{"formula": "Ca3Cd4LaSi4", "sg": "C2/m", "xc": "r²SCAN", "mean separation ⟨d⟩ between lanthanum and its 12 closest neighbors [angstrom]": 3.320, "mean separation ⟨d⟩ between calcium and its 12 closest neighbors [angstrom]": 3.302}
{"formula": "Ba2LaLuP4Pd4", "sg": "C2/m", "xc": "r²SCAN", "mean separation ⟨d⟩ between lanthanum and its 12 closest neighbors [angstrom]": 3.113, "mean separation ⟨d⟩ between lutetium and its 12 closest neighbors [angstrom]": 3.063}